We ran r2SCAN on MnCoNi14 (#38) and found that its plasma frequency is 5.54 eV, its rms Fermi velocity is 3.49 ×10⁵ m/s, its resistivity times mean free path is 8.24 ×10⁻¹⁶ Ω m², its lowest plasma frequency is 5.08 eV, its highest plasma frequency is 5.80 eV and its resistivity times mean free path along best axis is 7.08 ×10⁻¹⁶ Ω m².